Simulation summary

DFT (PBEsol) predicts that Ti$_{2}$HfSr$_{3}$O$_{9}$ [No. 123] (at p = 7.5 GPa) has a CBM effective mass of 0.58 m₀.